Simulation summary

formula & functional & remark & result \\
\hline
non-crystalline Si0.9Zr0.1OxNy (N/(N+O) = 0.76) & r2SCAN with HSE06's shift & a learned potential made the glass & calculated optical band gap (Tauc) 3.63 eV; n(633 nm) 2.024 \\
non-crystalline Hf0.52Si0.27Sr0.11Zr0.1O1.89 & r2SCAN+rVV10 & a learned potential made the glass & volumetric mass density 6.460 g cm⁻³; elastic modulus 99.6 GPa; average cation coordination number 5.71; average nearest-neighbor bond length 2.085 Å; formation energy -3.47 eV per atom \\
non-crystalline Si0.7Ca0.3OxNy (N/(N+O) = 0.19) & r²SCAN & a learned potential made the glass & DC dielectric constant 7.82 \\
non-crystalline Hf0.69Sr0.31O1.69 & r2SCAN+rVV10 & a learned potential made the glass & volumetric mass density 7.640 g cm⁻³; elastic modulus 105 GPa; average cation coordination number 6.29; average nearest-neighbor bond length 2.255 Å; formation energy -3.63 eV per atom \\